{"compound": "CoSb2O6", "space_group": "P-31m", "method": "r2SCAN+U", "bulk modulus B_0 [GPa]": 144}
{"compound": "Sc4AsSe3", "space_group": "Pm-3m", "method": "phonons alone in r2SCAN, at 300 K", "electron mean free path λ at 300 K (r2SCAN) [nm]": 4.1}
{"compound": "LiTiGa6 (1 1 2) surface", "space_group": "P4/mmm", "method": "r2SCAN", "work function Φ [eV]": 4.20}
{"compound": "Cu2CdSiSe2S2", "space_group": "C2", "method": "Boltzmann equation in r2SCAN", "r2SCAN BTE coherent share of κ_lat at 300 K [%]": 2.97, "highest-to-lowest directional ratio of lattice thermal conductivity κ_l at 300 K obtained by solving the BTE with r2SCAN force constants": 1.21, "lattice thermal conductivity along the least conductive direction at 300 K (BTE, r2SCAN) [W/m·K]": 2.92, "mean relative phonon linewidth at 300 K (BTE, r2SCAN) [%]": 3.40, "Tr(κ_L)/3 at 300 K from DFT (r2SCAN) and the Boltzmann transport equation [W/m·K]": 3.28}